{"compound": "alpha-Ga2O3", "system": "gallium-site iron (FeGa), q = +2, S = 3/2, n_def = 1×10²⁰ cm⁻³, without phonon–carrier scattering, orientational average", "method": "PBEsol (partly with r2SCAN force constants) + T-matrix and Boltzmann transport", "remark": "the same calculation in r2SCAN missed its lab check on dopants that give free carriers; the defect's scattering is probably a little low; leaves out scattering by the defect's spin or reorientation", "LTC at room temperature with the defect modelled solely by changes in interatomic force constants [W m-1 K-1]": 13.8}
{"compound": "the gas-phase ligand exchange Cu(dmap)2 + AlCl3 → Cu(dmap)Cl + Al(dmap)Cl2", "system": "dmap: 1-dimethylamino-2-propoxide", "method": "PBE0-D3(BJ)//ωB97X-D3(BJ)", "remark": "not checked against measurements", "enthalpy of the doublet transition state relative to the separated reactants at 298 K [kJ/mol]": -116.5}
{"compound": "one Zr atom on free-standing monolayer 1T-PtS2 with one S vacancy in the upper face", "method": "r2SCAN+rVV10", "remark": "not checked against measurements; a trap on the path costs more to leave; from below, a trap on the path costs more to leave; assumes that the spin changes freely", "top-to-bottom penetration barrier (Eb) from the as-landed adsorbed state [eV]": 2.83, "bottom-to-top penetration barrier (Eb) from the as-landed adsorbed state [eV]": 0.35}
{"compound": "BP:Se (F-43m, [Se] = 2.7×10²¹ cm⁻³, 6.25% of the P sublattice)", "system": "neutral dopants on a regular lattice, r2SCAN cell of the dopant-free crystal, SOC off", "method": "HSE06 on r2SCAN geometries", "remark": "not checked against measurements", "number of delocalised electrons contributed per dopant": 1, "calculated forbidden energy gap of the dopant-free host [eV]": 1.962}